Simulation summary

crystal	space group	case	theory	result
Ca2In	Pnma	+2% biaxial strain in the (001) plane	PBEsol	d_max from Ca to its first coordination shell 4.008 Å; strain component in the direction normal to (001) -1.180 %
CaZn2NSb	Pmmm	at 1.5 GPa	PBEsol	d_max from Ca to its first coordination shell 2.454 Å; volume strain εV -1.842 %
Ca3Mn2O7	Cmcm	-3.6% uniaxial strain along [001]	PBE	d_max from Ca to its first coordination shell 2.700 Å; mean transverse normal strain 0.898 %
CaZn2	Imma	at 3 GPa	PBEsol	d_max from Ca to its first coordination shell 3.644 Å; volume strain εV -5.032 %
CaZn2Cu3	Cmmm	+3% uniaxial strain along [100]	r²SCAN	d_max from Ca to its first coordination shell 3.365 Å; mean transverse normal strain -0.777 %
CaGa2S4	Cccm	+1.5% uniaxial strain along [100]	PBEsol	d_max from Ca to its first coordination shell 3.012 Å; mean transverse normal strain -0.328 %
Ca3ZnF8	Cmmm	-2.4% biaxial strain in the (100) plane	PBEsol	d_max from Ca to its first coordination shell 2.240 Å; strain component in the direction normal to (100) 1.303 %